- Ag₂SrBaSb₂ (P-3m1), neutral missing antimony atom (VSb), vs. pure elements, 24 atoms/cell: MS0 (remark: doubtful: it includes the strain energy of another functional's geometry) E_f 3.17 eV
- ZrPdSi (P31m): DFT (PBEsol) density of states N(E) averaged over approximately E_F ± 0.4 eV 0.496 states/eV per atom
- Al₄NiY₂Si₂ (101) (I4/mmm), film thickness 8.0 Å: PET-OMat-S (machine-learned potential) surface energy γ 1.30 J/m²
- Cu₄As (I4/m): PET-OMat-S (machine-learned potential) V/N 12.9 Å³/atom
- CdSn5Se6 (C2/m), (010) surface, 6.3 Å film: r2SCAN meta-GGA avg. NN distance r_NN 2.868 Å, distance between the top and bottom atomic planes of the slab 4.006 Å, minimum distance between any two atoms 2.822 Å
- α-zinc phosphide, iridium-on-zinc substitution (IrZn) (site 1 of 3), 1 of 24 replaced: SCAN+rVV10 (remark: doubtful: it includes the strain energy of another functional's geometry) substitutional energy 1.29 eV
- Cd₅MgS₂Te₄ (P3m1), antimony-on-tellurium substitution (SbTe) (site 3 of 4), 1 of 12 replaced: DFT-LDA (remark: doubtful: the moment doesn't fit the electron count, so bands are partly filled on this k-mesh) cell spin magnetic moment 0.538 μB, maximum spin magnetic moment on a single atom 0.190 μB
- RuPt2Ni2Al5 (P4mm), (110) surface, 6.4 Å film: HSE06 hybrid DFT calculated bandgap energy 0.00 eV